DFT (r2SCAN) run on Ir3Rh2 (I4/mmm), (110) surface, 7.6 Å thick film finished: surface energy σ = 3.1 J/m²
DFT (r2SCAN) run on V2Pt3 (I4/mmm), (110) surface, 7.6 Å thick film finished: surface energy σ = 2.7 J/m²
hybrid DFT (HSE06) run on BiGaTeO6 (P312), (11-20) surface, 7.8 Å thick film finished: surface energy σ = 1.1 J/m²
DFT (r2SCAN) run on IrIn2O6 (P42/mnm), (001) surface, 4.9 Å thick film finished: surface energy σ = 1.8 J/m²
rev-vdW-DF2 run on In3GaAs4 (P3m1), (11-20) surface, 6.3 Å film (remark: doubtful: it includes the strain energy of another functional's geometry) finished: surface energy σ = 0.5 J/m²
r2SCAN+SOC run on La2AgCu (P4/mmm), (110) surface, 5.2 Å thick film finished: surface energy σ = 0.8 J/m²
HSEsol run on Zr4Zn2S (C2/m), (010) surface, 9.4 Å film (remark: doubtful: it includes the strain energy of another functional's geometry) finished: surface energy σ = 1.9 J/m²
DFT-PBEsol run on Ca4Pt3 (R-3m), (10-11) surface, 8.3 Å thick film finished: surface energy σ = 0.9 J/m²